Simulation summary

formula & case & method & remark & result \\
\hline
clean (0001) facet of Ru & tetrakis(ethylmethylamido)hafnium adsorbed on a full inhibitor layer of bis(dimethylamino)dimethylsilane (bound by SiMe2(NMe2)2 → SiC6H17N2* + ½ H2; 1.9 per nm²), less one molecule per cell,, 1.57 nm² supercell & r2SCAN+rVV10 & - & closest approach of the molecule's H to any surface Ru atom 2.53 angstrom; precursor Hf height relative to the top of the undisturbed layer (highest heavy atom) 1.0 angstrom; adsorbate net charge from Bader analysis -0.07 e \\
methylated amorphous SiO2 (a model of SiOCH), with 2.8 Si-CH3 and 1.4 OH per nm², carrying the product of O-H* + RuCpEt(CO)2 → O-RuEt(CO)2* + CpH & H2 adsorbed, 1.45 nm² supercell & r2SCAN+rVV10 & one patch of a glass that a learned potential made; the adsorbed molecule has a nearly broken bond; the slab may have a lower form & closest approach of the molecule's H to any surface Ru atom 1.67 angstrom; maximum H-H bond elongation in the molecule upon adsorption 24 %; adsorbate net charge from Bader analysis 0.04 e \\